Simulation summary

Task: estimate the HSE06 hybrid DFT result for LiBeAsO3 (P-1).
Answer: computed band gap E_g 5.10 eV